Simulation summary

r2SCAN gives 6H-ZnS [P63mc] a min. optical phonon freq. at Γ (imag. as negative) of 43.14 cm^-1, an average high-frequency dielectric constant of 5.416, a direction-averaged n(0) of 2.327 and a Δn (ne − no) of 0.008. When ZnS (phase not stated) is measured, the electronic permittivity is 5.07 (square of refractive index, labelled sodium D line) and the refractive index is 2.368 (single crystal, at 589.3 nm, 300 K). When ZnS (wurtzite, P63mc) is measured, the size of the birefringence is 0.02.
PBEsol predicts that WGe2 [I4/mmm] (-0.75% [100] uniaxial strain) has a min. optical phonon freq. at Γ (imag. as negative) of 173.1 cm^-1.